{"formula": "Sn2 Te6 Ti1", "sg": "C2/m, No. 12", "xc": "r2SCAN+rVV10", "incompressibility [GPa]": 28}
{"formula": "Ge1 Na1 Sb1", "sg": "R3m, No. 160", "xc": "N12", "incompressibility [GPa]": 28}
{"formula": "Mo2 Ta1 W1", "sg": "P4/mmm, No. 123", "xc": "DFT (r2SCAN)", "incompressibility [GPa]": 269}
{"formula": "Li1 P1 Pb1", "sg": "P4/nmm, No. 129", "xc": "DFT-PBEsol", "incompressibility [GPa]": 52}
{"formula": "As1 Ge5 Ta3", "sg": "C2, No. 5", "xc": "DFT (r2SCAN)", "incompressibility [GPa]": 160}
{"formula": "S5 Se1 Sn6", "sg": "P3̄m1, No. 164", "xc": "MACE-MPA-0 (machine-learned potential)", "incompressibility [GPa]": 56}
{"formula": "Ag2 Cu1 Sb1 Se4", "sg": "I4̄2m, No. 121", "xc": "DFT-PBEsol", "incompressibility [GPa]": 60}
{"formula": "Ge1 Mg2 Si1 Sr2", "sg": "Pmc2₁, No. 26", "xc": "PET-OMAD-S (machine-learned potential)", "incompressibility [GPa]": 42}